First-principles data

At the PBEsol ΔSCF on r2SCAN+rVV10 geometries level, a surface Hf atom (bonded to 7 O, and to N of the adsorbate; 1.8 Å below the adsorbate-free surface's top heavy atom) beside intact adsorbed NH on hydroxylated (-111) surface of monoclinic HfO2 with 2.3 terminal and 2.3 bridging OH groups per nm² (areal coverage of 0.76 per square nanometer) (remark: its lab check passed, but had no case like this; less sure for a transition metal in a compound) shows a binding energy offset of the hafnium 4f7/2 photoemission peak from the substrate's own peak of 0.10 eV. At the r2SCAN+rVV10 level, the band of the antisymmetric Mo-Cl stretch of Cl bonded to Mo (one mode per cell) at the reacting site after the step N-MoCl4* + NH3 → N-MoCl3(NH2)* + HCl (earlier: MoCl5 binds at N-H and loses Cl as HCl; one surface proton had also moved) on (0001)-oriented β-Si3N4 with 6.0 NH2 and 6.0 NH surface species per nm² (1.5 nm² supercell) (remark: not checked against measurements; the product may have lower forms; less sure, as it couples to atoms that were held) shows an absolute IR intensity A per cell (E-field perpendicular to the surface) of 0.3 km/mol. At the r2SCAN+rVV10 level, the band of the Zn-O stretch of O bonded to two Ga and two Zn (mixed with the Zn-C stretch of CH2 bonded to C and Zn; one mode per cell) at the reacting site after the step O-H* + ZnEt2 → O-ZnEt* + C2H6 on amorphous InGaZnO4 surface carrying 6.9 × 10¹⁴ OH/cm² (1.2 nm² supercell) (remark: one small patch, and a learned potential made the glass; noisy force constants; the product may have lower forms) shows a bond-projected interatomic force constant in Cartesian coordinates of 8.3 eV/Å² and a contribution of the assigned motion to the band of 25 %. At the r2SCAN-D4/SMD//B3LYP-D4 with 12 explicit outer waters level, B(C4H4O6)(OH)(aq) + H2O = B(C4H4O6)(OH)2⁻ + H⁺ (ligand, in any protonation state: L-tartrate) (remark: the same calculation in ωB97M-V/SMD missed its lab check; the method's mean absolute error on like measurements is 2.6 log units) shows an acidity constant pK_a at 25 °C of -2.2. According to r2SCAN+rVV10, CHF3 adsorption on fluorinated rutile-phase SnO2(110) (4.7 F_t and 4.7 F_br per nm²) (not dissociated, surface concentration 0.78E14 cm-2) has a Q_Bader(adsorbate), net of 0.00 e and an E_vac(after adsorption) − E_vac(before adsorption) of -0.05 eV. According to r2SCAN+rVV10, tungsten disulphide (P63/mmc) (2H, uniaxial tensile stress along [0001]) has a [2-1-10] lateral strain at a longitudinal tensile strain of 12.5% of -0.1 %. At the DFT (r2SCAN) level, an O atom (bonded to 4 In; 3.45 Å from the defect) at an O vacancy holding two H (charge 0; as two H on metals; the missing O was bonded to 3 In; nearest metals In at 2.0 Å, In at 2.3 Å, In at 2.5 Å, Zn at 2.9 Å and In at 3.4 Å) in amorphous InZnO_x (In/Zn = 5/1) (remark: not checked against measurements; a learned potential made the glass; with the core hole its sign may differ) shows an O 1s XPS binding energy shift (initial-state approximation) referenced to the mean of all O sites in the defect-free film of 0.15 eV and an initial-state ΔBE(O 1s) vs. the same atom without the defect of 0.02 eV. According to DFT (r2SCAN), Ga on As's site next to interstitial Li in zinc-blende GaAs (F-43m) (charge -1, C3v symmetry, local vibrational mode: the 3rd highest of 3, mostly of atoms other than the defect's Li) (remark: may lie within the host's longitudinal optical band) has an ω_harm of 297 cm^-1, an ω_harm (64-site cell, 1 k-point) of 301 cm^-1 and a harmonic vibrational wavenumber after ⁷Li → ⁶Li substitution of the defect Li atom of 298 cm^-1. At the r2SCAN+rVV10 in VASP level, a single Ir adatom on monolayer MoS2 (remark: this method missed its lab check on barriers) shows an activation energy for adatom hopping along the easiest direction of 1.081 eV. At the r2SCAN+rVV10 on rescaled r2SCAN geometries level, interstitial C in rhenium (P63/mmc) (CH4 and H2 partial pressures of 1 bar each, compound formation neglected) (remark: the same calculation in r2SCAN missed its lab check on heats of solution; beyond the dilute limit, so only a formal value) shows a log₁₀ solubility of C (C/host atomic ratio) at 800 °C of 0.6. At the LAK on r2SCAN geometries level, an In atom (bonded to 5 O; 2.87 Å from the defect) at an O vacancy (charge 0; the missing O was bonded to 2 In and 2 Ga; nearest metals In at 2.0 Å, Ga at 2.0 Å, Ga at 2.4 Å, In at 2.9 Å and In at 3.4 Å) in amorphous In-Ga oxide (In:Ga = 1:1) (remark: such values missed their lab check, which had only other elements; a learned potential made the glass; the sign means little, as η is near 1) shows a ¹¹⁵In quadrupole coupling C_Q (eQV_zz/h) of 220 MHz. According to r2SCAN+rVV10, the reaction Si-O + HCl → Si-Cl + H-O of one molecule with one Si-O bond in SiO2 (amorphous, densified) (at a typical Si–O–Si linkage of 139°, breaking bond 1.62 Å, target Si bonded to 4 O, leaving O to 2 Si) (remark: the glass is a bond-switching model) has a zero-point correction ΔE_ZPE for the intact molecule adjacent to the bond before reaction (vs. isolated molecule and pristine glass) of 0.09 eV. At the DFT (r2SCAN) level, a Zn atom (bonded to 4 O; 3.39 Å from the defect) at interstitial H (charge +1; as a hydroxyl; nearest metals Ga at 2.4 Å, Ga at 2.5 Å, Ga at 2.6 Å, Zn at 2.9 Å and Zn at 3.1 Å) in amorphous GaZnO_x (Ga/Zn = 1/1) (remark: not checked against measurements; a learned potential made the glass; includes a lasting rearrangement of the glass; without the cell's charged background, about 0.2 eV higher per unit of positive charge; with the core hole its sign may differ) shows a Zn 1s XPS binding energy shift (initial-state approximation) referenced to the mean of all Zn sites in the defect-free film of -0.01 eV and an initial-state ΔBE(Zn 1s) vs. the same atom without the defect of -0.08 eV. According to RPBE on r2SCAN geometries, Sn substituting for Al in AlMo3 (Pm-3n) (element-rich limits at μi = μi(pure element) or where a vacancy formation energy reaches zero, other compounds neglected) (remark: not checked against measurements) has a Sn impurity formation energy in the Mo-rich limit, referenced to bulk Sn of 0.31 eV and a Sn impurity formation energy in the Al-rich limit, referenced to bulk Sn of 1.23 eV. According to HSE06 on r2SCAN geometries, an O atom (bonded to 3 In and 1 Zn; to 2 In and 1 Zn without the defect; 3.71 Å from the defect) at an O vacancy with one H 3.6 Å away (charge -1; as H on metal; the missing O was bonded to 2 In, 1 Ga and 1 Zn; the metals nearest to the vacant site are Zn at 1.8 Å, In at 1.8 Å, Zn at 2.5 Å, In at 2.7 Å and In at 3.5 Å) in amorphous In-Ga-Zn-O (In:Ga:Zn = 4:1:1) (remark: such values missed their lab check; a learned potential made the glass; it may ionize in a larger cell; metals trap two of the electrons, and in HSE06 such forms are almost never as stable as charge +1) has a ¹⁷O C_Q of -3.28 MHz. At the LAK on r2SCAN geometries level, an In atom (bonded to 6 O; 2.31 Å from the defect) at an O vacancy (charge +2; the missing O was bonded to 3 In and 1 Zn; nearest metals In at 2.3 Å, In at 2.3 Å, Zn at 2.5 Å, In at 2.5 Å and Ga at 3.4 Å) in amorphous In-Ga-Zn oxide (In:Ga:Zn = 3:2:1) (remark: such values missed their lab check, which had only other elements; a learned potential made the glass; includes a lasting rearrangement of the glass) shows a ¹¹⁵In quadrupole coupling C_Q (eQV_zz/h) of -222 MHz.